Computed values

Crystal	Case	Method	Remark	C_Q (e²qQ/h) of ¹⁷O [MHz]
a-InGaZnO4 at a low density of 4.75 g/cm³	O atom (bonded to 3 In; 3.08 Å from the defect) at interstitial H (charge +1; as a hydroxyl; nearest metals Ga at 2.5 Å, In at 2.8 Å, In at 2.9 Å, In at 3.0 Å and In at 3.0 Å)	HSE06 on r2SCAN geometries	such values missed their lab check; a learned potential made the glass; includes a lasting rearrangement of the glass; the sign means little, as η is near 1	4.23